First-principles data

When Co substituting for Zn in zinc-blende ZnS [F-43m] (1 in 27) is calculated with HLE16 (remark: doubtful), the calculated widest gap near the Fermi level is 1.763 eV. In experiments on undoped ZnS (zincblende, F-43m), the band gap is 3.54 eV (300 K, direct).

When Y2MnSe4 [Fd-3m] is calculated with DFT-r2SCAN, the calculated widest gap near the Fermi level is 1.101 eV and the calculated gap between filled and empty levels is 1.101 eV.